Simulation summary

Crystal & Space group & Method & Result \\
\hline
Cu₃Sn & P6₃/mmc & r2SCAN & square root of the c-axis mean-square displacement (MSD) of Cu at 298 K 0.090 Å; r.m.s. amplitude of thermal vibration of Cu transverse to the c-axis at T = 298 K 0.113 Å; square root of the c-axis mean-square displacement (MSD) of Sn at 298 K 0.089 Å; r.m.s. amplitude of thermal vibration of Sn transverse to the c-axis at T = 298 K 0.085 Å \\
LaNiSi₂ & Cmcm & r2SCAN & rms displacement of La along the a axis at 298 K 0.067 Å; RMS atomic displacement (La, b axis, 298 K) 0.069 Å; square root of the c-axis mean-square displacement (MSD) of La at 298 K 0.066 Å; rms displacement of Ni along the a axis at 298 K 0.079 Å; RMS atomic displacement (Ni, b axis, 298 K) 0.073 Å; square root of the c-axis mean-square displacement (MSD) of Ni at 298 K 0.073 Å \\
NiGa2O4 & Imma & r2SCAN+U & rms displacement of Ni along the a axis at 298 K 0.060 Å; RMS atomic displacement (Ni, b axis, 298 K) 0.061 Å; square root of the c-axis mean-square displacement (MSD) of Ni at 298 K 0.060 Å; rms displacement of Ga along the a axis at 298 K 0.062 Å; RMS atomic displacement (Ga, b axis, 298 K) 0.057 Å; square root of the c-axis mean-square displacement (MSD) of Ga at 298 K 0.058 Å \\
CuCrGeS₄ & Imma & r2SCAN & rms displacement of Cu along the a axis at 298 K 0.103 Å; RMS atomic displacement (Cu, b axis, 298 K) 0.092 Å; square root of the c-axis mean-square displacement (MSD) of Cu at 298 K 0.097 Å; rms displacement of Cr along the a axis at 298 K 0.070 Å; RMS atomic displacement (Cr, b axis, 298 K) 0.072 Å; square root of the c-axis mean-square displacement (MSD) of Cr at 298 K 0.071 Å \\
UWB₄ & Cmmm & r2SCAN & rms displacement of U along the a axis at 298 K 0.047 Å; RMS atomic displacement (U, b axis, 298 K) 0.046 Å; square root of the c-axis mean-square displacement (MSD) of U at 298 K 0.045 Å; rms displacement of W along the a axis at 298 K 0.043 Å; RMS atomic displacement (W, b axis, 298 K) 0.048 Å; square root of the c-axis mean-square displacement (MSD) of W at 298 K 0.042 Å \\
NdCoSi3 & I4mm & r2SCAN & square root of the c-axis mean-square displacement (MSD) of Nd at 298 K 0.071 Å; r.m.s. amplitude of thermal vibration of Nd transverse to the c-axis at T = 298 K 0.069 Å; square root of the c-axis mean-square displacement (MSD) of Co at 298 K 0.061 Å; r.m.s. amplitude of thermal vibration of Co transverse to the c-axis at T = 298 K 0.064 Å; square root of the c-axis mean-square displacement (MSD) of Si at 298 K 0.071 Å; r.m.s. amplitude of thermal vibration of Si transverse to the c-axis at T = 298 K 0.084 Å \\
Ga3AlN4 & Pm & r2SCAN & rms displacement of Ga along the a axis at 298 K 0.058 Å; RMS atomic displacement (Ga, b axis, 298 K) 0.056 Å; square root of the c-axis mean-square displacement (MSD) of Ga at 298 K 0.057 Å; rms displacement of Al along the a axis at 298 K 0.058 Å; RMS atomic displacement (Al, b axis, 298 K) 0.057 Å; square root of the c-axis mean-square displacement (MSD) of Al at 298 K 0.057 Å \\
NiTa₂Te₂O₁₀ & P1̄ & r2SCAN+U & rms displacement of Ni along the a axis at 298 K 0.073 Å; RMS atomic displacement (Ni, b axis, 298 K) 0.066 Å; square root of the c-axis mean-square displacement (MSD) of Ni at 298 K 0.083 Å; rms displacement of Ta along the a axis at 298 K 0.063 Å; RMS atomic displacement (Ta, b axis, 298 K) 0.063 Å; square root of the c-axis mean-square displacement (MSD) of Ta at 298 K 0.065 Å \\
Mg₂Al₃CrS₈ & R3̄m & r2SCAN & square root of the c-axis mean-square displacement (MSD) of Mg at 298 K 0.090 Å; r.m.s. amplitude of thermal vibration of Mg transverse to the c-axis at T = 298 K 0.091 Å; square root of the c-axis mean-square displacement (MSD) of Al at 298 K 0.091 Å; r.m.s. amplitude of thermal vibration of Al transverse to the c-axis at T = 298 K 0.086 Å; square root of the c-axis mean-square displacement (MSD) of Cr at 298 K 0.073 Å; r.m.s. amplitude of thermal vibration of Cr transverse to the c-axis at T = 298 K 0.078 Å \\
Mg₂ZnF₆ & Pnnm & r2SCAN & rms displacement of Mg along the a axis at 298 K 0.093 Å; RMS atomic displacement (Mg, b axis, 298 K) 0.077 Å; square root of the c-axis mean-square displacement (MSD) of Mg at 298 K 0.081 Å; rms displacement of Zn along the a axis at 298 K 0.112 Å; RMS atomic displacement (Zn, b axis, 298 K) 0.073 Å; square root of the c-axis mean-square displacement (MSD) of Zn at 298 K 0.083 Å \\
Mg₇NiO₈ & P4/mmm & r2SCAN+U & square root of the c-axis mean-square displacement (MSD) of Mg at 298 K 0.063 Å; r.m.s. amplitude of thermal vibration of Mg transverse to the c-axis at T = 298 K 0.063 Å; square root of the c-axis mean-square displacement (MSD) of Ni at 298 K 0.058 Å; r.m.s. amplitude of thermal vibration of Ni transverse to the c-axis at T = 298 K 0.058 Å; square root of the c-axis mean-square displacement (MSD) of O at 298 K 0.063 Å; r.m.s. amplitude of thermal vibration of O transverse to the c-axis at T = 298 K 0.063 Å \\
Sr₆CdSn(BO₃)₆ & R3̄ & r2SCAN & square root of the c-axis mean-square displacement (MSD) of B at 298 K 0.077 Å; r.m.s. amplitude of thermal vibration of B transverse to the c-axis at T = 298 K 0.081 Å; square root of the c-axis mean-square displacement (MSD) of O at 298 K 0.088 Å; r.m.s. amplitude of thermal vibration of O transverse to the c-axis at T = 298 K 0.097 Å \\
CaSnS₂F & P4/nmm & r2SCAN+rVV10 & square root of the c-axis mean-square displacement (MSD) of Ca at 298 K 0.105 Å; r.m.s. amplitude of thermal vibration of Ca transverse to the c-axis at T = 298 K 0.085 Å; square root of the c-axis mean-square displacement (MSD) of Sn at 298 K 0.104 Å; r.m.s. amplitude of thermal vibration of Sn transverse to the c-axis at T = 298 K 0.088 Å; square root of the c-axis mean-square displacement (MSD) of S at 298 K 0.108 Å; r.m.s. amplitude of thermal vibration of S transverse to the c-axis at T = 298 K 0.100 Å \\
LiAlSiO4·H2O & Pna21 & r2SCAN & rms displacement of Li along the a axis at 298 K 0.130 Å; RMS atomic displacement (Li, b axis, 298 K) 0.112 Å; square root of the c-axis mean-square displacement (MSD) of Li at 298 K 0.102 Å; rms displacement of Al along the a axis at 298 K 0.074 Å; RMS atomic displacement (Al, b axis, 298 K) 0.076 Å; square root of the c-axis mean-square displacement (MSD) of Al at 298 K 0.073 Å \\
junitoite (CaZn₂Si₂O₇·H₂O) & - & r2SCAN & rms displacement of Ca along the a axis at 298 K 0.099 Å; RMS atomic displacement (Ca, b axis, 298 K) 0.084 Å; square root of the c-axis mean-square displacement (MSD) of Ca at 298 K 0.086 Å; rms displacement of Zn along the a axis at 298 K 0.082 Å; RMS atomic displacement (Zn, b axis, 298 K) 0.082 Å; square root of the c-axis mean-square displacement (MSD) of Zn at 298 K 0.091 Å \\
ErMnO3 & Pnma & r2SCAN+U & rms displacement of O along the a axis at 298 K 0.076 Å; RMS atomic displacement (O, b axis, 298 K) 0.076 Å; square root of the c-axis mean-square displacement (MSD) of O at 298 K 0.073 Å \\
AgCd₂GaS₄ & I4̄2m & r2SCAN & square root of the c-axis mean-square displacement (MSD) of S at 298 K 0.118 Å; r.m.s. amplitude of thermal vibration of S transverse to the c-axis at T = 298 K 0.112 Å \\
LaAlIrO₆ & P3̄1c & r2SCAN & square root of the c-axis mean-square displacement (MSD) of O at 298 K 0.091 Å; r.m.s. amplitude of thermal vibration of O transverse to the c-axis at T = 298 K 0.085 Å \\
niobium oxide diiodide (NbOI₂) & C2 & r2SCAN+rVV10 & rms displacement of Nb along the a axis at 298 K 0.100 Å; RMS atomic displacement (Nb, b axis, 298 K) 0.067 Å; square root of the c-axis mean-square displacement (MSD) of Nb at 298 K 0.088 Å; rms displacement of O along the a axis at 298 K 0.124 Å; RMS atomic displacement (O, b axis, 298 K) 0.069 Å; square root of the c-axis mean-square displacement (MSD) of O at 298 K 0.112 Å \\
Ba₃MgSi₂O₈ & P3̄ & r2SCAN & square root of the c-axis mean-square displacement (MSD) of O at 298 K 0.108 Å; r.m.s. amplitude of thermal vibration of O transverse to the c-axis at T = 298 K 0.114 Å \\
DyCu₄Al₈ & I4/mmm & r2SCAN & square root of the c-axis mean-square displacement (MSD) of Dy at 298 K 0.070 Å; r.m.s. amplitude of thermal vibration of Dy transverse to the c-axis at T = 298 K 0.067 Å; square root of the c-axis mean-square displacement (MSD) of Cu at 298 K 0.077 Å; r.m.s. amplitude of thermal vibration of Cu transverse to the c-axis at T = 298 K 0.086 Å; square root of the c-axis mean-square displacement (MSD) of Al at 298 K 0.085 Å; r.m.s. amplitude of thermal vibration of Al transverse to the c-axis at T = 298 K 0.076 Å \\
Ca₃VN₃ & Cmcm & r2SCAN & rms displacement of Ca along the a axis at 298 K 0.083 Å; RMS atomic displacement (Ca, b axis, 298 K) 0.084 Å; square root of the c-axis mean-square displacement (MSD) of Ca at 298 K 0.078 Å; rms displacement of V along the a axis at 298 K 0.067 Å; RMS atomic displacement (V, b axis, 298 K) 0.063 Å; square root of the c-axis mean-square displacement (MSD) of V at 298 K 0.065 Å \\
Mg₅CdO₆ & C2/m & r2SCAN & rms displacement of Mg along the a axis at 298 K 0.069 Å; RMS atomic displacement (Mg, b axis, 298 K) 0.068 Å; square root of the c-axis mean-square displacement (MSD) of Mg at 298 K 0.068 Å; rms displacement of Cd along the a axis at 298 K 0.062 Å; RMS atomic displacement (Cd, b axis, 298 K) 0.061 Å; square root of the c-axis mean-square displacement (MSD) of Cd at 298 K 0.063 Å \\
wolframite indium niobate & - & r2SCAN & rms displacement of In along the a axis at 298 K 0.066 Å; RMS atomic displacement (In, b axis, 298 K) 0.070 Å; square root of the c-axis mean-square displacement (MSD) of In at 298 K 0.066 Å; rms displacement of Nb along the a axis at 298 K 0.064 Å; RMS atomic displacement (Nb, b axis, 298 K) 0.062 Å; square root of the c-axis mean-square displacement (MSD) of Nb at 298 K 0.060 Å \\